DFT-LDA run on rock-salt AlAs (Fm-3m) finished: D(E) averaged from about 0.4 eV below to about 0.4 eV above E_F = 0.378 states/eV per atom
HSE06 hybrid DFT run on KAlS2 (C2/c, No. 15) finished: computed electronic band gap = 4.53 eV
DFT (PBEsol) run on Na6OTe2(10-10) (P-3m1, No. 164), 11.8 Å thin film finished: surface energy per unit area = 0.39 J/m²
PET-MAD-S 1.6 (machine-learned potential) run on Rb2TeCl4I2 (I4/m, No. 87) finished: C44 = 4.68 GPa, frequency of the highest optical mode at Γ in the computed cell = 259.1 1/cm, Poisson's ratio (Hill) = 0.303, polycrystalline longitudinal sound velocity = 2.069 km/s, polycrystalline transverse sound velocity = 1.100 km/s, θ_D^el = 110.6 K
PET-MAD-S 1.6 (machine-learned potential) run on In3Ga3As4Sb2 (Pmm2, No. 25), neutral vacancy on the indium sublattice (V_In) (site 2 of 3), pure-element reservoirs, 24-atom supercell finished: energy of formation = 2.48 eV
DFT (PBEsol) run on ScSe2, (001) film, about 10 Å thick, with sulfur in place of the outermost selenium finished: avg. NN distance r_NN = 2.472 angstrom, vertical height h between the lowest and highest atoms = 8.401 angstrom, minimum distance d_min from a substitution site to any atom in the rest of the slab = 2.240 angstrom
DFT (PBEsol) run on Mn23C6 (Fm-3m), Si substituting for C, 1 in 6 (remark: doubtful) finished: D(E) averaged from about 0.4 eV below to about 0.4 eV above E_F = 1.142 states/eV per atom, spin polarization around the Fermi energy = 4.28 %, total magnetization of the cell = 8.122 μ_B, highest spin magnetic moment among all atomic sites = 1.755 μ_B
r2SCAN meta-GGA run on RuRh2Co (P4/mmm, No. 123) (remark: doubtful) finished: softest optical mode frequency at q = 0 (negative if unstable) = 137.7 1/cm
HSE06 hybrid DFT run on FeSi2 (P4/mmm, No. 123), germanium-on-silicon substitution (Ge_Si), 1-in-16 replacement finished: substitutional energy = 0.74 eV
rVV10 run on NbWS2Te2 (Cm, No. 8) finished: cell volume per atom = 23.4 A^3/atom
WC run on SrZnSn2 (P21/m, No. 11) finished: E_f = -0.44 eV/atom
HSE06 hybrid DFT run on Ba3Zn2Ge4, (110) film, thickness ≈ 8 Å, indices referred to the ordered cell (remark: doubtful: this k-mesh is coarse for a metal) finished: WF = 3.01 eV
SOGGA run on Ti3IrO (I4/mcm, No. 140), antimony-on-iridium substitution (Sb_Ir), 1-in-8 replacement finished: D(E) averaged from about 0.4 eV below to about 0.4 eV above E_F = 0.829 states/eV per atom
optB88-vdW run on ordered Mo0.5W0.5Ru2Ni2 (Amm2, No. 38) finished: E_f = 0.13 eV/atom
SevenNet-l3i5 (machine-learned potential) run on HfAsP (P4/nmm) finished: softest optical mode frequency at q = 0 (negative if unstable) = -122.9 1/cm
DFT (PBEsol) run on ZrNiSi(11-20) (P63mc, No. 186), 6.0 Å thin film finished: separation of the film's two opposite outermost atomic planes = 4.096 angstrom
SOGGA run on Nb6ON5 (I4/mmm) finished: computed electronic band gap = 0.00 eV
HISS+SOC run on Fr2SnI4(001) (I4/mmm, No. 139), 9.6 Å thin film finished: conduction band minimum below the vacuum level = 3.28 eV
HISS run on ordered Ga0.6Al0.4Sb(100) (C2, No. 5), 9.7 Å thin film finished: conduction band minimum below the vacuum level = 4.17 eV
HSE06 hybrid DFT run on ordered PbS0.2Te0.8(010) (C2/m, No. 12), 9.0 Å thin film finished: computed lowest direct band-gap energy E_dir = 1.439 eV
DFT-LDA run on RbScIn2Cl6 (R3, No. 146), platinum-on-indium substitution (Pt_In) (site 2 of 2), 1-in-6 replacement (remark: doubtful: the moment doesn't fit the electron count, so bands are partly filled on this k-mesh) finished: computed widest gap in the density of states around E_F = 1.611 eV, computed HOMO-LUMO energy gap ΔE_HL = 0.000 eV
rSCAN run on ordered Cu2ZnSnSe0.25S3.75 (Cm, No. 8) finished: computed HOMO-LUMO energy gap ΔE_HL = 0.440 eV
TM run on Mg6Cd2Zn4Te9S3 (Pm) (remark: doubtful: it includes the strain energy of another functional's geometry) finished: E_mix (ref. Mg3CdZn2S6 and Mg3CdZn2Te6, both R3m) = 61.89 meV/atom
HSE06 hybrid DFT run on Ge7Si3 (Cm) finished: computed widest gap in the density of states around E_F = 1.003 eV, computed HOMO-LUMO energy gap ΔE_HL = 1.003 eV